Crystal  Space group  System  Method  Remark  Result
amorphous InGaZnO4  -  O atom (bonded to 3 In and 1 Zn; 2.77 Å from the defect) at an O vacancy holding two H (charge +2; as one H on metal and a hydroxyl; the missing O was bonded to 3 In and 1 Zn; nearest metals In at 1.8 Å, Zn at 2.0 Å, In at 2.4 Å, In at 2.6 Å and Ga at 3.5 Å)  LAK on r2SCAN geometries  such values missed their lab check; a learned potential made the glass; includes a lasting rearrangement of the glass  C_Q (e²qQ/h) of ¹⁷O 2.62 MHz
4H-SiC  P63mc  Co on Si's site, on the hexagonal site of Si, net spin 1 μB at charge 0 and 2 μB at charge -1, in a metastable form at charge -1  DD-r2SCAN  -  ΔQ (0/-1) 0.77 amu^½ Å; max. atomic displacement, 0/-1 0.08 Å
Si(111) covered by 1 ML H (one per top Si atom)  -  etch step (*Si)3SiH + Cl2(g) → (*Si)2SiHCl + *SiCl (Cl2 breaking the Si-Si back bond), cell area 1.15 nm²  ωB97M-V//r2SCAN+rVV10  not checked against measurements  minimum ΔE<sub>rxn</sub> over the sites sampled (separated reactants → product) -0.73 eV
hydroxylated SiO<sub>2</sub>(101) in the α-cristobalite phase with 4.9 single (Q³) silanol sites per nm²  -  reaction aniline → NHPh* + H* (by N-H scission, opening one of the surface's Si-O bonds), A = 1.63 nm², P = 10 Pa  transition-state theory on ωB97M-V//r2SCAN+rVV10  r2SCAN+rVV10 missed its lab check on sticking probabilities; the product can fall back, so it assumes a further step that takes 1 s; with estimated vibrations  base-10 logarithm of the per-site net rate in s⁻¹ at 150 °C, assuming no competing reactions -22.5; base-10 logarithm of the per-site net rate in s⁻¹ at 250 °C, assuming no competing reactions -21.0; base-10 logarithm of the per-site net rate in s⁻¹ at 350 °C, assuming no competing reactions -20.0; base-10 logarithm of the per-site net rate in s⁻¹ at 450 °C, assuming no competing reactions -19.2
amorphous Ga<sub>2</sub>O<sub>3</sub>  -  Ga atom (neighbours O at 1.85, 1.87, 1.89, 1.97 and 2.12 Å; nearest metal Ga at 3.00 Å; 4.21 Å from the defect) at an O vacancy holding one H (charge 0; as H on metal; the missing O was bonded to 2 Ga; nearest metals Ga at 1.2 Å, Ga at 2.2 Å, Ga at 3.2 Å, Ga at 3.5 Å and Ga at 3.5 Å)  HSE06 on r2SCAN geometries  not checked against measurements; a learned potential made the glass; this method's Ga and In couplings were 30 to 70% too small in two measured radicals; the isotropic part lacks core polarization; this form is never the stable one in HSE06  ⁶⁹Ga isotropic HFC constant 21.4 MHz; ⁶⁹Ga principal HFCC (smallest in magnitude) 20.1 MHz; gallium-69 principal hyperfine parameter A of intermediate magnitude 20.6 MHz; principal ⁶⁹Ga HFCC (largest in magnitude) 23.4 MHz
amorphous HfO<sub>2</sub> with a surface OH density of 6.7 nm⁻²  -  F atom (bonded to C; one of 2 alike) of intact adsorbed CHF3, coverage = 0.84/nm2  r2SCAN ΔSCF on r2SCAN+rVV10 geometries  its lab check passed, but had no case like this; one small patch, and a learned potential made the glass  E<sub>B</sub>(F 1s) (adsorbate-free surface E<sub>vac</sub> = 0, calibrated to one experimental line) 693.36 eV
cleavage of hydrogen from surface-bound CH<sub>3</sub>CH(CH<sub>3</sub>)O, with CH<sub>3</sub>C(CH<sub>3</sub>)O and H both staying adsorbed, on Al<sub>3</sub>Ti(110) terminated by aluminum  -  -  r2SCAN+rVV10//rev-vdW-DF2  the same calculation in rev-vdW-DF2 missed its lab check  reaction barrier measured from the adsorbed reactant 1.72 eV
(In, F)-codoped TiO<sub>2</sub> in the α-PbO<sub>2</sub> structure (1 In_Ti + 1 F_O in 8 f.u.)  -  most stable configuration found, fully relaxed cell, P1 symmetry  HSE06 on r2SCAN+rVV10 geometries  not checked against measurements; the α-PbO2-type cell's phonons weren't tested  computed bandgap energy 4.30 eV
an isolated pair of neutral S and Te atoms  -  lowest electronic state found, classical scattering by the repulsive part of the potential, Te striking S at rest, by laboratory energy  scalar-relativistic r2SCAN  not checked against measurements; the basis may hold a barely bound electron too tightly  nuclear stopping cross section at 14940 eV 3090 eV Å²
lead-doped ZrO<sub>2</sub> in the polar Pca2_1 phase, Pb on 9.38% of cation sites with compensating V_O on 4.69% of O sites  -  cell relaxed to zero stress, single Zr<sub>29</sub>Pb<sub>3</sub>O<sub>61</sub> SQS, all units switched together through Pbcm, oxygen penetrating the cation planes  PBEsol  not checked against measurements  barrier height for polarization switching 107.8 meV per formula unit; total energy change on polarization reversal with the dopant configuration frozen 0.8 meV per formula unit; half the switched polarization along c 61.8 μC/cm2
orthorhombic NiSi  Pnma  MnP prototype, b < a < c setting, [110] tensile loading, other stresses relaxed to zero  PBEsol  not checked against measurements; not well converged with the k-mesh, so an early peak may not be real  ε<sub>eng</sub> at peak tensile stress 12.5 %
70° asymmetric grain boundary (10 -6 -4 1)/(8 -6 -2 -9) containing H solute atoms in close-packed hexagonal Ru  -  lowest-lying configuration found, 1.99 solute atoms nm⁻²  LAK + Landauer transport  the same calculation in r2SCAN missed its lab check on pure metals' clean boundaries  additional specific resistance due to the solute -0.004 fΩ m²; resistance-area product 0.762 fΩ m²; mean electron reflection probability for incidence from the (10 -6 -4 1) grain 51.7 %; mean electron reflection probability for incidence from the (8 -6 -2 -9) grain 57.5 %; area-normalized Landauer conductance 0.7170 ×10¹⁵ S/m²
surface reaction H<sub>2</sub>O* + Cl* → HCl* + OH* on the Si-terminated NiSi<sub>2</sub>(111) surface  -  -  harmonic transition-state theory on RPBE//rev-vdW-DF2  -  log10 of the backward rate constant in site⁻¹ s⁻¹ at 300 °C and unit coverages 9.9
pseudomorphic Rh on V(110)  -  -  r2SCAN+rVV10  -  lower principal misfit strain (positive if stretched) (against its own fcc (111)) -9.3 %; higher principal misfit strain (positive if stretched) (against its own fcc (111)) 11.1 %; lattice mismatch strain of the film against bcc (110) at the same volume per atom (positive if the film is stretched) -1.0 %
gas-phase reaction SiH3(NEt2) + H2O → SiH2(NEt2)(OH) + H2  -  -  r2SCAN-D4//PBE0-D3(BJ)  -  reaction enthalpy at 298 K -101.6 kJ mol⁻¹
hydrogenated amorphous silicon (a-Si:H) containing 10% hydrogen (H<sub>12</sub>Si<sub>108</sub> supercell)  -  one Ar atom, at the diffusion bottleneck of one model cell, within a ring of 12 silicon atoms, centred 1.52 Å from the nearest atom of the undistorted glass, with a closest contact of 2.39 Å between Ar and H  transition-state theory on r2SCAN+rVV10  not checked against measurements; a learned potential made the glass; bonds of the glass change; uncertain by an order of magnitude or more; a real film may be far more permeable  log10 of that cell's dilute-gas permeability in mol/(m s Pa) at 25 °C -90.2; log10 of that cell's dilute-gas permeability in mol/(m s Pa) at 200 °C -62.1; log10 of that cell's dilute-gas permeability in mol/(m s Pa) at 400 °C -47.8
amorphous In-Ga-Zn oxide (In:Ga:Zn = 10:1:1)  -  O atom (bonded to 3 In and 1 Zn; 3.79 Å from the defect) at an O vacancy (charge +2; the missing O was bonded to 2 In and 1 Zn; nearest metals In at 2.1 Å, Zn at 2.2 Å, In at 2.6 Å, In at 3.3 Å and In at 3.4 Å)  LAK on r2SCAN geometries  such values missed their lab check; a learned potential made the glass  C_Q (e²qQ/h) of ¹⁷O 2.17 MHz
P21/c monoclinic phase of Hf<sub>0.5</sub>Zr<sub>0.5</sub>O<sub>2</sub> with Y dopants on 12.5% of cation sites and Ta co-dopants on 12.5%  -  zero external stress, random alloy modelled by one Hf<sub>12</sub>Zr<sub>12</sub>Y<sub>4</sub>Ta<sub>4</sub>O<sub>64</sub> SQS  PBEsol  -  ε<sub>r</sub>^S (static, mean) 20.2; lowest principal static κ at fixed strain 16.4; intermediate principal value of the clamped static dielectric tensor 21.0; highest principal static relative permittivity at constant strain 23.2
initially adsorbate-free (10-10) face of β-Si<sub>3</sub>N<sub>4</sub> following replacement of nitrogen by oxygen (2 N out and 3 O in per event, 3.0 events/nm²)  -  cell area 1.32 nm²  r2SCAN+rVV10  a rebuilt layer, which a real surface needn't reach; this coverage is unstable against its neighbours, or a lower structure was missed  mean Bader charge of added O bonded to 2 Si -1.66 e; mean O-Si bond distance for added O coordinated to 2 Si 1.668 Å
orthorhombic-phase Hf<sub>0.5</sub>Zr<sub>0.5</sub>O<sub>2</sub> with TiN(111) top and bottom electrodes and 5.6 O atoms added per nm²  -  O vacancy (3.8 Å into the orthorhombic Hf0.5Zr0.5O2 from the electrode's outer plane that the polarization points away from; nearest its centre are Zr at 1.9 Å, Hf at 2.0 Å and Zr at 2.1 Å) in a stack  PBEsol on r2SCAN geometries  atoms' shifts narrowly missed their lab check; one small model of the interface; the oxide has a head-to-head domain wall  initial-state Zr 3d BE with the defect minus that without it, for one atom 3.7 Å from the defect center 0.00 eV; initial-state O 1s BE with the defect minus that without it, for one atom 3.7 Å from the defect center -0.01 eV
the gas-phase reaction Rh(acac)3 + H2O → Rh(OH)(acac)2 + Hacac  -  acac: acetylacetonato  transition-state theory on ωB97M(2)//PBE0-D3(BJ)  not checked against measurements; the saddle lies below the separated products; a lower saddle may have been missed; the barrier from the reactants' complex may be much higher  log10 of the pseudo-first-order rate coefficient (s⁻¹) at 200 °C under 100 Pa of the co-reactant -9.1; log10 of the pseudo-first-order rate coefficient (s⁻¹) at 300 °C under 100 Pa of the co-reactant -6.9; log10 of the pseudo-first-order rate coefficient (s⁻¹) at 400 °C under 100 Pa of the co-reactant -5.4
Ga-substituted wurtzite Zn<sub>0.67</sub>Mg<sub>0.33</sub>O (cation-site fraction 12.5%) with compensating cation vacancies (cation-site fraction 6.25%)  -  cell and ions relaxed to zero stress, one Zn<sub>23</sub>Mg<sub>16</sub>Ga<sub>6</sub>O<sub>48</sub> SQS cell, single ferroelectric domain  HSE06  not checked against measurements  elastic tensor component C<sub>11</sub> 190 GPa; elastic tensor component C<sub>12</sub> 101 GPa; elastic tensor component C<sub>13</sub> 88 GPa; elastic tensor component C<sub>33</sub> 150 GPa; elastic tensor component C<sub>44</sub> 45 GPa
SiO<sub>2</sub>-covered Si(111)  -  interstitial H (charge +1; 5.1 Å into the amorphous SiO2 from the interface; nearest its centre are H at 0.0 Å, O at 1.0 Å and O at 2.3 Å) in a stack  PBEsol on HSE06 geometries  atoms' shifts narrowly missed their lab check; one small model of the interface  initial-state O 1s BE with the defect minus that without it, for one atom 1.0 Å from the defect center 3.79 eV; initial-state O 1s BE with the defect minus that without it, for one atom 2.3 Å from the defect center 1.09 eV; defect-induced initial-state Si 2p binding-energy shift averaged over 2 atoms 2.3 Å from the defect center 1.70 eV; defect-induced initial-state O 1s binding-energy shift averaged over 2 atoms 2.5 Å from the defect center 1.28 eV; initial-state O 1s BE with the defect minus that without it, for one atom 3.0 Å from the defect center 0.80 eV; initial-state Si 2p BE with the defect minus that without it, for one atom 3.1 Å from the defect center 0.76 eV
m-ZrO<sub>2</sub> (011) slab in vacuum (P21/c, 8 cation layers)  -  O → NH substitution, 1 per 38 Å² on each side  r2SCAN+rVV10  not checked against measurements  relative change in interlayer spacing from the bulk value for cation layers 1 and 2 (layer 1 at the surface, mean of the two faces) -14.7 %; relative change in interlayer spacing from the bulk value for cation layers 2 and 3 (layer 1 at the surface, mean of the two faces) 4.6 %; relative change in interlayer spacing from the bulk value for cation layers 3 and 4 (layer 1 at the surface, mean of the two faces) -2.7 %; relative change in interlayer spacing from the bulk value for cation layers 4 and 5 (layer 1 at the surface, mean of the two faces) 1.3 %